DFT results

tetragonal Ti<sub>2</sub>NiAg (P4/mmm) | BEEF-vdW | E<sub>form</sub> -0.09 eV per atom
hexagonal ScLuO<sub>3</sub> (P-6m2) | SevenNet-l3i5 (machine-learned potential) | volume per atom 16.1 Å3/atom
triclinic Sc<sub>3</sub>CuO<sub>6</sub> (P-1), +1.5% biaxial strain in the (010) plane | GGA-PBEsol (remark: doubtful) | static dielectric constant 20.8
hexagonal Mg<sub>3</sub>AgGa<sub>2</sub>Al<sub>3</sub> (P-62m) | r2SCAN+SOC | volume per atom 18.3 Å3/atom